{"formula": "InGeTe3", "sg": "No. 162", "xc": "rev-vdW-DF2", "remark": "doubtful: the gap is so narrow that the bands may be inverted", "electron effective mass [m_0]": 0.11}
{"formula": "Cu2SrPF8", "sg": "No. 2", "xc": "r²SCAN", "theoretical density [g/cm^3]": 3.872, "average nearest-neighbor distance ⟨dNN⟩ [Å]": 1.967, "a-axis lattice constant [Å]": 4.954, "cell length b [Å]": 4.988, "c [Å]": 6.991, "average distance from the P site to its 8 nearest neighbors [Å]": 2.314}
{"formula": "Al4PdSc2Ge2", "sg": "No. 139", "xc": "r²SCAN", "volume per atom [Å3/atom]": 18}
{"formula": "Y3PtZn2", "sg": "P-3m1", "xc": "AM05", "electronic DOS in a window of about ±0.2 eV centered on the Fermi energy [states/eV per atom]": 0.602}
{"formula": "InPdF6", "sg": "No. 2", "case": "-2.4% uniaxial strain along [100]", "xc": "r²SCAN", "a-axis lattice constant [Å]": 4.912, "cell length b [Å]": 5.087, "c [Å]": 5.557, "theoretical density [g/cm^3]": 5.188, "average nearest-neighbor distance ⟨dNN⟩ [Å]": 1.994, "shortest bond length from Pd to its first coordination sphere [Å]": 1.963}
{"formula": "Bi2CdO4", "sg": "No. 12", "xc": "HSE06", "remark": "doubtful", "electron effective mass [m_0]": 0.79}
{"formula": "BiCoCa2O6", "sg": "No. 12", "xc": "PET-OMat-S (machine-learned potential)", "volume per atom [Å3/atom]": 13}
{"formula": "Sc2Se2Te", "sg": "No. 71", "xc": "LDA", "polycrystalline shear modulus in the Voigt-Reuss-Hill approximation [GPa]": 32.15, "isotropic Young's modulus in the Voigt–Reuss–Hill (VRH) scheme [GPa]": 79.09, "Poisson's ratio (Hill)": 0.230, "aggregate compressional wave velocity VP [km/s]": 4.292, "transverse acoustic velocity vT in polycrystalline form [km/s]": 2.542}
{"formula": "B13N2", "sg": "No. 166", "xc": "RPA@r²SCAN", "E_f [eV/atom]": -0.2}
{"formula": "SnPt4Sr", "sg": "No. 216", "xc": "PET-OMAD-S (machine-learned potential)", "remark": "without LO-TO splitting", "highest phonon wavenumber at q = 0 (without LO–TO splitting) [1/cm]": 217}
{"formula": "AlRuKH6", "sg": "No. 149", "xc": "MS2", "remark": "doubtful: it includes the strain energy of another functional's geometry", "E_f [eV/atom]": -0.3}
{"formula": "Zn7CaO8", "sg": "No. 156", "xc": "r²SCAN", "a-axis lattice constant [Å]": 6.620, "c [Å]": 5.261, "theoretical density [g/cm^3]": 5.204, "average nearest-neighbor distance ⟨dNN⟩ [Å]": 1.984}